Computed values

Cd₂SSe (P3m1, No. 156), +1% uniaxial strain along [0001]; DFT (PBEsol); lattice parameter a 4.190 Å; c-axis length 6.935 Å; mass density 5.289 g/cm^3; ⟨dNN⟩ 2.551 Å; shortest Cd–neighbor distance in the first coordination shell 2.526 Å; longest Cd–neighbour distance in the first coordination sphere 2.641 Å
Hg₃Ni₂Sb₃ (Pn-3m, No. 224); DFT (PBE); lattice parameter a 7.013 Å
NbW₃Se₆Te₂ (Pm, No. 6), -1.6% uniaxial strain along [010]; PBE+D3(BJ); lattice parameter a 5.849 Å; b-axis length 3.318 Å; c-axis length 13.01 Å; mass density 9.038 g/cm^3; ⟨dNN⟩ 2.570 Å; shortest Te–neighbor distance in the first coordination shell 2.716 Å
Hf₂ZrNbO₈ (Pmm2, No. 25), +0.75% biaxial strain in the (001) plane; DFT (PBE); lattice parameter a 3.618 Å; b-axis length 3.619 Å; c-axis length 10.37 Å; mass density 8.184 g/cm^3; ⟨dNN⟩ 2.069 Å; shortest Nb–neighbor distance in the first coordination shell 2.051 Å
HfPdTe4 (P2/m); rev-vdW-DF2; lattice parameter a 6.170 Å; b-axis length 4.023 Å; c-axis length 6.711 Å; mass density 7.928 g/cm^3; ⟨dNN⟩ 2.786 Å; β (conventional cell) 91.07 degrees
fcc Ca (Fm-3m, No. 225), at 4 GPa; DFT (PBE); lattice parameter a 5.215 Å; mass density 1.877 g/cm^3; ⟨dNN⟩ 3.688 Å; shortest Ca–neighbor distance in the first coordination shell 3.688 Å; longest Ca–neighbour distance in the first coordination sphere 3.688 Å; relative change in volume ΔV/V0 -15.90 % [experiment: Ca (ccp, Fm-3m) at ambient pressure: a = 5.588 Å (298 K, average of several determinations); Ca (fcc, Fm-3m) at ambient pressure: density = 1.54 g/cm³ (293 K, macroscopic)]
Pb₂NbTiO₆ (P4/mmm, No. 123), +1% uniaxial strain along [110]; DFT (PBE); lattice parameter a 4.041 Å; c-axis length 8.042 Å; mass density 8.236 g/cm^3; ⟨dNN⟩ 2.159 Å; shortest O–neighbor distance in the first coordination shell 1.998 Å; longest O–neighbour distance in the first coordination sphere 2.023 Å
ScInAlN₃ (C2/m, No. 12); DFT-LDA; lattice parameter a 13.39 Å; b-axis length 3.142 Å; c-axis length 6.207 Å; mass density 5.967 g/cm^3; ⟨dNN⟩ 2.084 Å; β (conventional cell) 102.9 degrees